DFT results

Q: What does DFT-HSE06 give for a Ca–Mn defect pair (Ca_Ga–Mn_Ga) in GaN (charge -1, spin 2, about Cs symmetry, nucleus: Mn with 4 N at 1.87 to 2.04 Å, part of the defect and with the most spin) (remark: transition-metal guests' couplings missed their lab check; the orbital term is left out, and may be large)?
A: The isotropic ⁵⁵Mn hyperfine coupling a is -97.4 MHz and the axial ⁵⁵Mn hyperfine coupling b (A∥ = a + 2b) is 19.4 MHz.